First-principles data

When a Ti_i center in monoclinic hafnium oxide [No. 14] (total magnetization (μB): 1 for q = +1, 0 for q = 0) is calculated with hybrid DFT (HSE06) (remark: the spin is unsure; such values missed their lab check), the relaxation energy in charge state +1, from the equilibrium geometry of charge state 0 is 0.84 eV, the mean number of phonons emitted (Huang–Rhys factor) on relaxing in charge state +1 from the charge 0 geometry is 26, the effective harmonic phonon energy of the q = +1 potential energy curve in the +1/0 configuration coordinate diagram is 25 meV, the relaxation energy in charge state 0, from the equilibrium geometry of charge state +1 is 0.73 eV, the mean number of phonons emitted (Huang–Rhys factor) on relaxing in charge state 0 from the charge +1 geometry is 21 and the effective harmonic phonon energy of the q = 0 potential energy curve in the +1/0 configuration coordinate diagram is 25 meV.